formula, space group, case, theory, remark, result, experimental value
Cr2GaC MAX phase, P63/mmc, -1.5% uniaxial strain along [1-100], PW91, -, DOS within ~0.2 eV of E_F 0.794 states/eV per atom, -
InGa2SbBi2, P3m1, +1.5% biaxial strain in the (0001) plane, r2SCAN, -, DOS within ~0.2 eV of E_F 0.058 states/eV per atom; energy difference ΔE with respect to the unstrained lattice 3.903 meV per atom; average of the two in-plane principal stresses (tension taken as positive) 1.293 GPa, -
TaW, #221, -, PBE, -, DOS within ~0.2 eV of E_F 0.732 states/eV per atom; mean Fermi velocity ⟨v_F⟩ 6.753 10⁵ m/s; total-energy difference E − E_P2/m -44.94 meV per atom, -
2H-Au, -, -, r2SCAN+rVV10, -, DOS within ~0.2 eV of E_F 0.282 states/eV per atom; mean Fermi velocity ⟨v_F⟩ 13.87 10⁵ m/s, -
W, Im-3m, -, PBEsol, -, DOS within ~0.2 eV of E_F 0.450 states/eV per atom; mean Fermi velocity ⟨v_F⟩ 8.220 10⁵ m/s; G_VRH 157.2 GPa; polycrystalline Young's modulus (Hill) 406.5 GPa; C11 547.4 GPa; C12 216.8 GPa, "shear modulus = 160.6 GPa (293 K), Young's modulus = 407 GPa (wire), C11 = 501 GPa (bcc), C12 = 204.5 GPa (single crystal, 300 K, adiabatic)"
TlSbTe2, #123, -, LDA, -, DOS within ~0.2 eV of E_F 0.580 states/eV per atom; mean Fermi velocity ⟨v_F⟩ 7.523 10⁵ m/s, -
B27 TiSi, -, "(001) in-plane biaxial strain of -2.25%, no out-of-plane cell relaxation", optB88-vdW, -, DOS within ~0.2 eV of E_F 0.308 states/eV per atom, -
CoAg, #25, using the CoCu cell parameters, PBEsol, -, DOS within ~0.2 eV of E_F 0.993 states/eV per atom; spin polarization near E_F -71.85 %; largest on-site spin moment 1.421 Bohr magnetons, -
Ca2SnSb, Amm2, -, PBE+D3(BJ), -, DOS within ~0.2 eV of E_F 0.562 states/eV per atom; mean Fermi velocity ⟨v_F⟩ 4.793 10⁵ m/s, -
Au3Ag3Sb2, #187, -, PBE+D3, -, DOS within ~0.2 eV of E_F 0.277 states/eV per atom, -
Ga2BiI, #187, -, rev-vdW-DF2, -, DOS within ~0.2 eV of E_F 0.252 states/eV per atom, -
CoNiO4, -, "sheet, +2% uniaxial strain along the shortest lattice vector", WC, -, "DOS within ~0.2 eV of E_F 0.453 states/eV per atom; spin polarization near E_F -89.56 %; largest on-site spin moment 0.761 Bohr magnetons; energy difference ΔE with respect to the unstrained lattice 3.788 meV per atom; σ_2D (uniaxial, tensile positive) 2.583 N/m", -
CoRuAl2, #123, -, optB86b-vdW, -, DOS within ~0.2 eV of E_F 0.575 states/eV per atom; mean Fermi velocity ⟨v_F⟩ 3.821 10⁵ m/s, -
safflorite (CoAs2), #58, -, PBEsol, -, DOS within ~0.2 eV of E_F 0.343 states/eV per atom, -
Se, #12, pressurized to 6 GPa, LDA, doubtful, DOS within ~0.2 eV of E_F 0.220 states/eV per atom, -
Co2NiCu, #160, "(10-10) in-plane biaxial strain of +2.4%, no out-of-plane cell relaxation", r2SCAN, -, DOS within ~0.2 eV of E_F 0.832 states/eV per atom; mean Fermi velocity ⟨v_F⟩ 3.493 10⁵ m/s; spin polarization near E_F -66.50 %; largest on-site spin moment 1.892 Bohr magnetons, -